[MACE-MPA-0 (machine-learned potential)] CoRu6 in #166 (remark: without LO-TO splitting): highest zone-center phonon = 212 cm⁻¹